r²SCAN+rVV10 predicts that a surface O atom (bonded to H, and to O of the adsorbate; accepting an H bond from O, donating an H bond to O; 0.5 Å above the adsorbate-free surface's top heavy atom) beside reacted atomic O (turned into HO2 (with OH from the slab, on Si)) on α-quartz SiO2(10-10) carrying 7.6 nm⁻² of vicinal silanols (surface coverage 0.76 nm⁻²) (remark: other products may be lower) has an O-H bond distance of 0.99 Å, an O–O bond length to the adsorbate of 1.46 Å, a hydrogen-bond distance to the H of the donor O–H group of 1.78 Å and a H···O hydrogen-bond length (as donor) of 1.74 Å.